Simulation summary

Q: What does r²SCAN give for BaSrBiF7 (barium strontium bismuth fluoride) (space group P2_12_12_1, orthorhombic) (ISPIN = 1)?
A: The formation energy from the elements is -3.59 eV per atom.